Calculated properties

Calculations on Zn4Sn4SbP7 (P1, no. 1) with PBE0 (remark: doubtful: it includes the strain energy of another functional's geometry) yield an alloy formation enthalpy from the I-42d parent compounds ZnSnSb2 and ZnSnP2 of 23.32 meV/atom.